{"compound": "AuCuSeS3", "space_group": "P21/m", "method": "HSE03+SOC", "calculated smallest direct gap [eV]": 1.528, "hole mass (harmonic mean over directions) [m_e]": 1.042}
{"compound": "NiAg2Cu5", "space_group": "R3m", "method": "SevenNet-l3i5 (machine-learned potential)", "bulk modulus [GPa]": 128}
{"compound": "AgBS2", "space_group": "P21", "system": "(100) surface, 13.0 Å film", "method": "HSE06", "calculated smallest direct gap [eV]": 2.427}
{"compound": "Zr6CoSi2", "space_group": "P31m", "system": "neutral missing silicon atom, 27-atom cell", "method": "HSE06", "density of states within about 0.4 eV of the Fermi level [states/eV per atom]": 0.840}
{"compound": "Zr5AlSb3", "space_group": "P63/mcm", "method": "r²SCAN", "density of states within about 0.4 eV of the Fermi level [states/eV per atom]": 0.438}
{"compound": "Nb3Rh", "space_group": "Pm-3n", "system": "Sb substituting for Rh, 1 in 8", "method": "PBEsol", "substitution energy [eV]": 0.29}
{"compound": "GaO", "space_group": "Immm", "system": "(010) surface, 9.9 Å film", "method": "OFR2", "electron affinity [eV]": 3.23}
{"compound": "Sc2Cu2Si3", "space_group": "P21/m", "system": "neutral Cu-on-Sc antisite (9-fold site), 28-atom cell, from the pure elements", "method": "PET-OMat-S (machine-learned potential)", "formation energy [eV]": 3.20}